Compound, Symmetry, System, Theory, Result
CaScCu2Pb2, "P-3m1, #164", biaxially strained by +1.5% in the (0001) plane, r²SCAN+SOC, electronic density of states near the Fermi level (within about 0.2 eV) 0.396 states/eV per atom; mean in-plane stress σ∥ (positive = tensile) 1.841 GPa
Zr2C, P-3m1, -, optB88-vdW, electronic density of states near the Fermi level (within about 0.2 eV) 0.725 states/eV per atom